## OH-terminated amorphous TiO2 (4.1 OH nm⁻²), reaction O-H* + Ru(EtCp)2 → O-Ru(EtCp)* + EtCpH (Ru(EtCp)2 = bis(ethylcyclopentadienyl)ruthenium) at a full inhibitor layer of 3-hexyne (bound by hexyne + H* → C6H11*; 2.7 per nm²), supercell area of 1.46 nm²
rev-vdW-DF2//r2SCAN+rVV10 results
remark: not checked against measurements; one patch of a glass that a learned potential made
reaction energy (from the separated reactants to the adsorbed products): 2.36 eV